Simulation summary

Rb2MnSc2S6 (C2/m) by r2SCAN shifted to the HSE06 gap => n∞ 2.59, optical permittivity ε_opt 6.71, real part of the complex refractive index at 589 nm 2.75, optical birefringence (λ → ∞) 0.364, birefringence at a wavelength of 589 nm 0.454, direct absorption edge (α = 1 μm⁻¹) 1.39 eV
Cs2RbMn2Cl7 (I4/mmm) by r2SCAN+U+rVV10 shifted to the HSE06 gap => n∞ 1.72, optical permittivity ε_opt 2.97, real part of the complex refractive index at 589 nm 1.75, optical birefringence (λ → ∞) 0.001, birefringence at a wavelength of 589 nm 0.002, Vd 41
Ge-fresnoite (barium titanium germanate) (P4bm) by r2SCAN shifted to the HSE06 gap => n∞ 1.80, optical permittivity ε_opt 3.22, real part of the complex refractive index at 589 nm 1.82, optical birefringence (λ → ∞) 0.071, birefringence at a wavelength of 589 nm 0.074, Vd 43
double perovskite Ba2LuBiO6 by r2SCAN shifted to the HSE06 gap => n∞ 2.06, optical permittivity ε_opt 4.24, real part of the complex refractive index at 589 nm 2.12, Vd 21, direct absorption edge (α = 1 μm⁻¹) 3.60 eV, calculated optical absorption onset relative to Eg 0.17 eV
monoclinic Cs2GeS4 (C2/m) by r2SCAN+rVV10 shifted to the HSE06 gap => n∞ 2.02, optical permittivity ε_opt 4.06, real part of the complex refractive index at 589 nm 2.09, optical birefringence (λ → ∞) 0.221, birefringence at a wavelength of 589 nm 0.251, Vd 18
monoclinic CsTlGeOS2 (C2/m) by r2SCAN+rVV10 shifted to the HSE06 gap => n∞ 2.12, optical permittivity ε_opt 4.52, real part of the complex refractive index at 589 nm 2.22, optical birefringence (λ → ∞) 0.159, birefringence at a wavelength of 589 nm 0.173, Vd 15
triclinic C16H13NO (P-1) by r2SCAN+rVV10 shifted to the HSE06 gap => n∞ 1.95, optical permittivity ε_opt 3.81, real part of the complex refractive index at 589 nm 2.13, optical birefringence (λ → ∞) 0.681, birefringence at a wavelength of 589 nm 0.995, direct absorption edge (α = 1 μm⁻¹) 2.64 eV
cubic Ba4NpHf3O12 (Im-3m) by r2SCAN shifted to the HSE06 gap => n∞ 1.97, optical permittivity ε_opt 3.87, real part of the complex refractive index at 589 nm 2.00, Vd 43, direct absorption edge (α = 1 μm⁻¹) 4.04 eV, calculated optical absorption onset relative to Eg 0.42 eV